Calculated properties

At the SevenNet-0 (machine-learned potential) level, a rutile germanium oxide(100) slab [P4₂/mnm, tetragonal] (film thickness 4.5 Å) shows a surface formation energy of 0.73 J m-2.

At the DFT (PBEsol) level, Sb replacing Mg in MgZnSiO₄ [Imma, orthorhombic] (substitution level 1/4) shows a net spin magnetic moment per cell of 0.999 μ_B and a highest spin moment of any atom of 0.254 μ_B.